Calculations on the (10-10) surface of IrZnGa in P-62m (8.2 Å film) with HSE06 (remark: doubtful: it includes the strain energy of another functional's geometry) yield an E$_{surf}$ of 1.44 J m-2.
Calculations on S1 Sb4 Sc5 in Immm, no. 71 with PBEsol yield an E$_{form}$ of -1.14 eV/atom.
With r2SCAN+rVV10, we obtain for a (1 1 0)-oriented Cr2 V3 W6 surface in C2/m, no. 12 (12.7 Å slab) (remark: doubtful: it includes the strain energy of another functional's geometry) an E$_{surf}$ of 3.88 J m-2.
With PBEsol, we obtain for Ag1 Bi1 S1 Te1 in P4/nmm, no. 129 (remark: doubtful: the cell is unstable against strain in DFT) a single-crystal elastic constant C11 of 80.24 GPa, a single-crystal elastic constant C12 of 57.78 GPa, a single-crystal elastic constant C13 of 37.72 GPa, a single-crystal elastic constant C33 of 50.27 GPa and a single-crystal elastic constant C44 of -47.85 GPa.
Calculations on a (1 0 0)-oriented Br4 Cs2 I2 Tc1 surface in I4/mmm, no. 139 (7.8 Å slab) with r2SCAN yield an electron work function of 5.55 eV.
Calculations on a 2D sheet of Bi1 Ni1 Zr1 in Cmcm, no. 63 (layer count 2) with BEEF-vdW yield an electron work function of 4.27 eV.
Calculations on the (010) surface of Cd3Hg2S2Te3 in Cm (4.4 Å film) with PBEsol yield an E$_{vac}$ − E$_{VBM}$ of 5.44 eV.
With PBEsol, we obtain for a (1 0 0)-oriented Al2 Au8 Mg1 surface in C2/m, no. 12 (13.8 Å slab) (remark: doubtful) a density of states within about 0.2 eV of the Fermi energy of 0.243 states/eV per atom.
With HSE06, we obtain for a (10-10)-oriented Co1 Ge1 Mn1 surface in P-62m, no. 189 (15.8 Å slab) (remark: doubtful: it includes the strain energy of another functional's geometry) an E$_{surf}$ of 1.58 J m-2.
With HSE06, we obtain for a (110) film of Zr2TiCu (about 11 Å thick, with Mn for the outermost Cu) (remark: doubtful) a density of states within about 0.2 eV of the Fermi energy of 0.786 states/eV per atom.
With r2SCAN+rVV10, we obtain for a sheet of AlOCl in Pca21 (2 layers) an electron band mass of 0.48 m_e.
With r2SCAN, we obtain for a (0 0 1)-oriented Mo1 Rh2 surface in Pnma, no. 62 (8.2 Å slab) a nearest-neighbor distance averaged over all atoms of 2.554 Å, a distance between the top and bottom atomic planes of the slab of 6.924 Å and a shortest interatomic contact of 2.515 Å.